Task: estimate the HSE06 result for Na on In's site in In3AlAs4 [P-43m] (an ordered alloy, with the pure elements as reservoirs) (remark: not checked against measurements).
Answer: defect formation energy E^f for a mid-gap Fermi level 2.18 eV, ground-state defect charge for E$_F$ − E$_V$ = E$_g$/2 -2 e, formation energy in the 0 charge state with the Fermi level at the valence band maximum 2.33 eV, formation energy in the -1 charge state with the Fermi level at the valence band maximum 2.74 eV and formation energy in the -2 charge state with the Fermi level at the valence band maximum 3.21 eV

Q: What does rev-vdW-DF2 with HSE06 band edges give for interstitial ruthenium (Ru$_\text{i}$) in zinc-blende InSb [#216] (using elemental reference phases for the atomic chemical potentials) (remark: an unsure finite-size correction; a lower state may be missing; the guest may have taken a host atom's site; not checked against measurements)?
A: The defect formation energy E^f for a mid-gap Fermi level is 2.14 eV and the ground-state defect charge for E$_F$ − E$_V$ = E$_g$/2 is 1 e.

Q: What does HSE06 give for Cu on Zn's site in ZnTe [F-43m] (with the pure elements as reservoirs) (remark: not checked against measurements)?
A: The defect formation energy E^f for a mid-gap Fermi level is 0.55 eV, the ground-state defect charge for E$_F$ − E$_V$ = E$_g$/2 is -1 e, the formation energy in the 0 charge state with the Fermi level at the valence band maximum is 1.44 eV and the formation energy in the -1 charge state with the Fermi level at the valence band maximum is 1.71 eV.

Task: estimate the rev-vdW-DF2 with HSE06 band edges result for interstitial tantalum (Ta$_\text{i}$) in zinc-blende InAs (using elemental reference phases for the atomic chemical potentials) (remark: a lower state may be missing; an unsure finite-size correction; not checked against measurements).
Answer: defect formation energy E^f for a mid-gap Fermi level 2.66 eV and ground-state defect charge for E$_F$ − E$_V$ = E$_g$/2 4 e